formula, space group, theory, result, experimental value
FeAs4, "C2/m, no. 12", DFT (r2SCAN), elastic stiffness constant C44 81.4 GPa; elastic stiffness constant C55 111 GPa; elastic stiffness constant C66 71.6 GPa; elastic stiffness constant C15 13.0 GPa; elastic stiffness constant C25 -20.6 GPa; elastic stiffness constant C35 16.6 GPa, -
Ca2IrCuAl, "Imm2, no. 44", DFT (r2SCAN), mean Bader charge on calcium atoms 1.33 e; mean Bader charge on iridium atoms -2.72 e; mean Bader charge on copper atoms -0.96 e; mean Bader charge on aluminum atoms 1.02 e, -
gadolinium trifluoride, "Pnma, no. 62", hybrid DFT (HSE06), calculated Eg^dir 9.71 eV, GdF3 (Pnma): band gap = 11.0 eV (film)
Ti2Zn17, "R-3m, no. 166", DFT (r2SCAN), volume per atom 14.4 Å^3/atom, -